DFT results

Task: estimate the GGA-PBEsol result for ReB3 [R-3m].
Answer: ΔHf -0.12 eV/atom

Task: estimate the GGA-PBEsol result for Y₂CN₂O₂ [P6₃/mmc].
Answer: ΔHf -2.25 eV/atom